First-principles data

harmonic transition-state theory on rev-vdW-DF2 predicts that the bond scission of adsorbed MoOF4 that gives MoOF3* and F* on molybdenum (110) (remark: this method missed its lab check on barriers; it probably has a faster way to split) has a log10(k1/s⁻¹), forward step, T = 200 °C of 10.6, a log10(k1/s⁻¹), forward step, T = 300 °C of 10.9, a log10(k1/s⁻¹), forward step, T = 400 °C of 11.2, a log10 of the reverse rate constant in s⁻¹ at 300 °C, per site at unit coverages of 5.2 and a log10 of the reactive uptake coefficient per gas-surface collision at T = 300 °C of 0.0.
harmonic transition-state theory on optB88-vdW//rev-vdW-DF2 gives the bond scission of adsorbed RuO3(OH) that gives RuO4* and H* on ruthenium (10-15) (remark: the same calculation in rev-vdW-DF2 missed its lab check on barriers) a log10(k1/s⁻¹), forward step, T = 200 °C of 3.5, a log10(k1/s⁻¹), forward step, T = 300 °C of 5.1, a log10(k1/s⁻¹), forward step, T = 400 °C of 6.3 and a log10 of the reverse rate constant in s⁻¹ at 300 °C, per site at unit coverages of 3.3.